Computed values

Zn_Al in Y₃AlN (Pm-3m, No. 221) (1 in 7) was studied in MACE-MPA-0 (machine-learned potential), where its ΔE_sub equals 0.7 eV.

Within PET-OMAD-S (machine-learned potential), N substituting for Se (site 1 of 2) in 4Hb-TaSe2 (P63/mmc) (1 in 24) (remark: doubtful: it includes the strain energy of another functional's geometry) is found to have a ΔE_sub of 0.0 eV.

Zn_Al in G-phase MnAl₁₂ (1 in 24) was studied in PBEsol, where its ΔE_sub equals 0.1 eV.

Within r²SCAN, Bi_Co in epsilon-CoSi (1 in 16) is found to have a ΔE_sub of 8.6 eV.

Within PBEsol, Au_Rh in HfRh₂Ga (P4/mmm, No. 123) (1 in 16) is found to have a ΔE_sub of 1.8 eV.

Sb_Pd in face-centered cubic Pd (1 in 27) was studied in PET-OMat-S (machine-learned potential), where its ΔE_sub equals -2.0 eV.

Sn_Ga in Sr₃Ir₄Ga₄ (I-42m, No. 121) (1 in 12) was studied in PBEsol, where its ΔE_sub equals 0.2 eV.

Within PBEsol+D3, Na_Rb (8-fold site) in Rb₃MgH₅ (I4/mcm, No. 140) (1 in 12) (remark: doubtful: it includes the strain energy of another functional's geometry) is found to have a ΔE_sub of 0.5 eV.

Br_I in Ba₂AgO₆I (R-3, No. 148) (1 in 4) was studied in PBEsol+D3(BJ) (remark: doubtful: it includes the strain energy of another functional's geometry), where its ΔE_sub equals 3.8 eV.

Lu_Ti in ilmenite NiTiO₃ (1 in 8) was studied in PBEsol (remark: not the ground state), where its ΔE_sub equals 0.8 eV.

Within PET-OMat-S (machine-learned potential), Bi_W in Cr₂Ti₂WC₅ (R-3m, No. 166) (1 in 4) is found to have a ΔE_sub of 7.7 eV.

Within r²SCAN, Au_Ta in M-type LuTaO₄ (1 in 4) is found to have a ΔE_sub of 12.7 eV.

La_Y (site 1 of 3) in Y₃Sc₂In₂N₇ (R3m, No. 160) (1 in 9) was studied in r2SCAN+D3(BJ)-ATM, where its ΔE_sub equals 1.6 eV.

P_S (site 6 of 7) in GeSb₄S₇ (P2₁/m, No. 11) (1 in 28) was studied in r2SCAN+rVV10, where its ΔE_sub equals 1.8 eV.

Within PBEsol, I substituting for Te (site 3 of 5) in a sheet of In2Ga4Te5Se (1 in 15) (remark: doubtful) is found to have a ΔE_sub of 0.5 eV.

Within rMS-RPBEl, Ta substituting for Sc in LaSc2Ga2 (I4/mmm) (1 in 10) (remark: doubtful: it includes the strain energy of another functional's geometry) is found to have a ΔE_sub of 1.1 eV.

Ta_Y in Y₂RuNi (P4/mmm, No. 123) (1 in 16) was studied in MACE-MPA-0 (machine-learned potential), where its ΔE_sub equals 0.2 eV.

Within r²SCAN, Pd substituting for Pt (site 1 of 3) in Yb3Pt4 (R-3) (1 in 16) is found to have a ΔE_sub of 0.4 eV.

Within r²SCAN, S_P (next to 3 Al and 1 In) in InAl₃PAs₃ (P3m1, No. 156) (1 in 6) is found to have a ΔE_sub of 0.7 eV.

Within r2SCAN+rVV10, Se_Cd in CdSiP₂ chalcopyrite (1 in 10) is found to have a ΔE_sub of 2.3 eV.

Se_S in Hg₂STe (I-42d, No. 122) (1 in 8) was studied in PET-MAD-S 1.6 (machine-learned potential), where its ΔE_sub equals -0.1 eV.

Within HSE06, S_O in Al₂CO (I-42d, No. 122) (1 in 8) (remark: doubtful: it includes the strain energy of another functional's geometry) is found to have a ΔE_sub of 4.2 eV.

Within PBEsol, Bi substituting for Pt in PtTe2 (P-3m1) (1 in 9) (remark: doubtful: it relaxed to a cell whose proportions differ from the given one's by over 8%) is found to have a ΔE_sub of 1.8 eV.

Within r2SCAN+SOC, Mg substituting for Sb (site 1 of 2) in hexagonal GeSb4Te7 (P-3m1) (1 in 16) (remark: doubtful: it includes the strain energy of another functional's geometry) is found to have a ΔE_sub of -1.5 eV.

Within HSE06, As_S (site 4 of 4) in In₃GaS₄Te₂ (Cm, No. 8) (1 in 12) is found to have a ΔE_sub of 1.8 eV.

Al_Mg (next to 4 Ag and 2 Mg) in Sr₂Mg₃Ag₂ (C2/m, No. 12) (1 in 12) was studied in MS0 (remark: doubtful: it includes the strain energy of another functional's geometry), where its ΔE_sub equals -0.1 eV.

Within PBEsol+D3(BJ), Te_Sb (next to 1 Al and 3 In) in InAlAsSb (R3m, No. 160) (1 in 8) (remark: doubtful: it includes the strain energy of another functional's geometry) is found to have a ΔE_sub of 0.0 eV.

Within MACE-MPA-0 (machine-learned potential), Si_As in CsZnAs (C2/m, No. 12) (1 in 12) is found to have a ΔE_sub of 1.5 eV.

Within r²SCAN, Co_Ni in TiTaNiAu (P4mm, No. 99) (1 in 8) is found to have a ΔE_sub of 0.5 eV.

Mn_Cr (site 1 of 2) in TiCrN₂ (P-3m1, No. 164) (1 in 12) was studied in r²SCAN (remark: not the ground state), where its ΔE_sub equals 0.6 eV.

Within SCAN+rVV10, C_N (site 2 of 2) in Hf₄InN₃ (P6₃/mmc, No. 194) (1 in 18) (remark: doubtful: it includes the strain energy of another functional's geometry) is found to have a ΔE_sub of 1.2 eV.

Within LDA, P substituting for Cu in chalcopyrite CuAlS2 (I-42d) (1 in 8) (remark: doubtful: it includes the strain energy of another functional's geometry) is found to have a ΔE_sub of 3.2 eV.